DFT results

DFT (r2SCAN) gives a nitrogen vacancy defect paired with substitutional gallium on the aluminum site (VN–GaAl) in AlN (spin magnetic moments of 1 and 0 μB in charge states 0 and -1, respectively, metastable in charge state 0) (remark: this method missed its lab check) a trap level Et − Ev (0/-1) of 3.94 eV and a trap depth Ec − Et (0/-1) of 0.97 eV.
RPBE//r2SCAN+rVV10 predicts that the removal of one surface atom as IrO3(g) on Ir(100) slab, initially bare, with O surface coverage of 13.6 atoms per square nanometre (1.18 nm² slab cell) (remark: not checked against measurements; an upper bound) has a minimum removal energy over the sites sampled, any ligands coming from the surface of 1.91 eV.
PBEsol ΔSCF on r2SCAN geometries gives substitutional nitrogen on the oxygen site paired with substitutional calcium on the aluminum site (NO–CaAl) in α-Al2O3 (No. 167) (charge 0, atom: Ca with 5 O at 2.10 to 2.42 Å and 1 N at 2.21 Å, part of the defect) (remark: such values missed their lab check, which had only other elements) a Ca 2p BE shift referenced to the calcium-on-aluminum defect with charge -1 of 1.03 eV.
DD-r2SCAN predicts that Bi on Si's site next to S on Si's site in diamond cubic Si (Fd-3m) (in its lowest form at each charge) has a trace of the relaxation volume tensor for q = +1, EF at the VBM of 13.4 Å^3, a relaxation volume in charge state +1 with the Fermi level at the conduction band minimum of 10.7 Å^3, a strain derivative of the defect formation energy, dE_f/dε, for biaxial tension in the (001) plane, q = +1, EF at the VBM of -105 meV/%, a strain derivative of the defect formation energy for uniaxial stress along [110] (tensile strain positive), charge state +1, EF at the VBM, minimum over defect orientations of -95 meV/% and a formation energy change per unit tensile strain under [110] uniaxial stress, highest value over orientations, q = +1, EF at the valence band maximum of -3 meV/%.
PBEsol on HSE06 geometries predicts that a nitrogen vacancy defect paired with substitutional indium on the gallium site (VN–InGa) in GaN (charge +2, spin 1/2, about Cs symmetry, nucleus: Ga with 3 N at 1.88 Å, 3.38 Å from the atom with the most spin) (remark: the isotropic part lacks core polarization) has a ⁶⁹Ga isotropic hyperfine coupling of -17.8 MHz and a ⁶⁹Ga anisotropic hyperfine parameter b (A∥ = a + 2b) of 12.5 MHz.
optB88-vdW on rev-vdW-DF2 geometries gives an ordered monolayer of the aminosilane C8H21NSi (O-H* + R-SiMe2(NMe2) → O-SiMe2R* + HNMe2, R = butyl) on hydroxylated (001) surface of monoclinic HfO2, with 7.6 bridging OH per square nanometre (2-molecule cell, 2.53 molecules/nm²) (remark: this kind of calculation missed its lab check; such changes were mostly too negative) a work function shift relative to the uncoated surface, from the vacuum potential step in the absence of band bending of -0.31 eV.
RPBE predicts that Pt migration along the Σ5 (210)[001] symmetric tilt grain boundary in fcc Rh (remark: the same calculation in r2SCAN missed its lab check) has an activation energy for diffusion along [001] (including any defect formation energy) of 2.14 eV, an activation energy for diffusion along [1-20] (including any defect formation energy) of 2.35 eV, a minimum activation energy over directions, referenced to bulk diffusion of -1.21 eV and a difference between grain-boundary and bulk activation energies plus segregation energy (lowest-barrier direction) of -1.46 eV.
rev-vdW-DF2//r2SCAN+rVV10 predicts that the ligand transfer F* + HBr → Br* + HF, which hands Br to a top Zr atom (originally bonded to 5 F and 3 O) on m-ZrO2(-111) fluorinated to 18.0 F per nm² (1.33 nm² slab cell) (remark: not checked against measurements; the ligand ends on another atom; the starting site has a lower form; the surface is metastable, as it has a lower form) has a reaction energy from the most strongly bound state found to the separated products of 0.65 eV.